Computed values

r²SCAN predicts that tetragonal AuRh3La2As4 (P-4m2) has a zz component of the Au electric-field-gradient tensor in its principal axis system of -2.91 ×10²¹ V/m² and an Au quadrupolar asymmetry parameter ηQ of 0.00.

r²SCAN gives orthorhombic Ga5Pt2Ca (Immm) a zz component of the Pt electric-field-gradient tensor in its principal axis system of 8.67 ×10²¹ V/m² and a Pt quadrupolar asymmetry parameter ηQ of 0.35.

r²SCAN gives tetragonal Sn3AuPt4Sr2 (P-4m2) a zz component of the Au electric-field-gradient tensor in its principal axis system of 4.79 ×10²¹ V/m² and an Au quadrupolar asymmetry parameter ηQ of 0.00.

r²SCAN predicts that Zr2Ir3Ga (P63/mmc) has a zz component of the Ir electric-field-gradient tensor in its principal axis system of -21.9 ×10²¹ V/m² and an Ir quadrupolar asymmetry parameter ηQ of 0.40.

r²SCAN gives monoclinic PtCa2Si2 (C2/m) a zz component of the Pt electric-field-gradient tensor in its principal axis system of 22.0 ×10²¹ V/m² and a Pt quadrupolar asymmetry parameter ηQ of 0.27.

r²SCAN gives monoclinic Al3Ir2Sr2 (C2/m) a zz component of the Ir electric-field-gradient tensor in its principal axis system of -27.2 ×10²¹ V/m² and an Ir quadrupolar asymmetry parameter ηQ of 0.53.

r²SCAN gives La4IrCu3 (Pmm2) a zz component of the Ir electric-field-gradient tensor in its principal axis system of -21.7 ×10²¹ V/m², an Ir quadrupolar asymmetry parameter ηQ of 0.08, a size of the Ir NMR quadrupolar coupling CQ of 427 MHz and a highest NQR transition frequency for Ir of 214 MHz.

r²SCAN predicts that tetragonal Zn9Ir2La (I41/amd) has a zz component of the Ir electric-field-gradient tensor in its principal axis system of 17.4 ×10²¹ V/m², an Ir quadrupolar asymmetry parameter ηQ of 0.59, a size of the Ir NMR quadrupolar coupling CQ of 344 MHz and a highest NQR transition frequency for Ir of 182 MHz.

r2SCAN+rVV10 gives SrAu2S2 (I41/amd) a zz component of the Au electric-field-gradient tensor in its principal axis system of -48.4 ×10²¹ V/m² and an Au quadrupolar asymmetry parameter ηQ of 0.34.

r²SCAN predicts that EuIr3Ge7 (R-3c) has a zz component of the Eu electric-field-gradient tensor in its principal axis system of 2.38 ×10²¹ V/m², a size of the Eu NMR quadrupolar coupling CQ of 52.0 MHz, a highest NQR transition frequency for Eu of 15.6 MHz, a zz component of the Ir electric-field-gradient tensor in its principal axis system of 8.36 ×10²¹ V/m² and an Ir quadrupolar asymmetry parameter ηQ of 0.72.

r²SCAN predicts that tetragonal AuRb4O4 (I4/m) has a zz component of the Au electric-field-gradient tensor in its principal axis system of 7.30 ×10²¹ V/m² and an Au quadrupolar asymmetry parameter ηQ of 0.00.

r²SCAN predicts that monoclinic AuCs2F6 (C2/m) has a zz component of the Au electric-field-gradient tensor in its principal axis system of -26.3 ×10²¹ V/m² and an Au quadrupolar asymmetry parameter ηQ of 0.06.

r²SCAN predicts that monoclinic OsRbO4F (C2/m) has a zz component of the Os electric-field-gradient tensor in its principal axis system of 9.01 ×10²¹ V/m² and an Os quadrupolar asymmetry parameter ηQ of 0.39.

r²SCAN predicts that Y2Pt2Ge (C2/c) has a zz component of the Pt electric-field-gradient tensor in its principal axis system of 34.5 ×10²¹ V/m² and a Pt quadrupolar asymmetry parameter ηQ of 0.33.

r²SCAN gives orthorhombic SnAuMgSc (Pmmm) a zz component of the Au electric-field-gradient tensor in its principal axis system of 7.87 ×10²¹ V/m², an Au quadrupolar asymmetry parameter ηQ of 0.05, a size of the Au NMR quadrupolar coupling CQ of 104 MHz and a highest NQR transition frequency for Au of 52.0 MHz.

r²SCAN predicts that orthorhombic Sn2AuLa (Immm) has a zz component of the Au electric-field-gradient tensor in its principal axis system of 5.50 ×10²¹ V/m², an Au quadrupolar asymmetry parameter ηQ of 0.15, a size of the Au NMR quadrupolar coupling CQ of 72.7 MHz and a highest NQR transition frequency for Au of 36.5 MHz.